At the HSE level, the K2NaI3 (1 0 0) surface [Immm, No. 71] (thickness t = 4.8 Å) shows a calculated band gap of 4.8 eV.

At the GGA-PBEsol level, the (100) surface of RuPd2NiGe2 [P42/nmc] (3.7 Å film) shows a surface energy of 1.7 J/m2.

At the HSE level, UReB3 [P63/mmc] shows a density of states within about 0.4 eV of the Fermi level of 0.351 states/eV per atom.

At the r²SCAN level, iridium substituting for cobalt (11-fold site) in Co3Ga4 [R-3m, No. 166] (1 of 12 replaced) shows a density of states within about 0.4 eV of the Fermi level of 0.667 states/eV per atom.

At the GGA-PBEsol level, the NiAgCu5 (11-20) surface [R3m, No. 160] (thickness t = 5.2 Å) shows a density of states within about 0.2 eV of the Fermi level of 0.586 states/eV per atom, a spin polarisation near the Fermi level of -33.50 % and a largest spin moment on one atom of 0.417 μB.

According to HISS, tellurium substituting for chlorine in PdSe6Cl2 [P2_1/c, No. 14] (x_Te = 12.5%) (remark: doubtful) has a calculated widest gap near the Fermi level of 1.092 eV.

According to r2SCAN+D3(BJ)-ATM, germanium substituting for bismuth (site 2 of 2) in Sr2Bi2O5 [P2_1/m, No. 11] (1 of 8 replaced) has a net spin moment of the cell of 1 μB and a largest spin moment on one atom of 0.124 μB.

According to BEEF-vdW, tin substituting for bismuth in YAuBi2 [P4/mmm, No. 123] (1 of 16 replaced) (remark: doubtful: it includes the strain energy of another functional's geometry) has a substitution energy of -0.1 eV.